Computed values

## non-crystalline HfF4, ligand transfer F* + BCl3 → Cl* + BFCl2, which hands Cl to a top Hf atom (originally bonded to 6 F), A = 1.39 nm² per surface cell
r2SCAN+rVV10 results
remark: one site of one small amorphous model
length of the new Cl-Hf bond in the product: 2.31 Å

## uncovered amorphous HfO2 surface, ligand transfer O* + SO2Cl2 → O-SO2Cl* + Cl*, which hands Cl to a top Hf atom (originally bonded to 5 O), A = 1.19 nm² per surface cell
r2SCAN+rVV10 results
remark: one patch of a glass that a learned potential made
length of the new Cl-Hf bond in the product: 2.38 Å
length of the new S-O bond in the product: 1.53 Å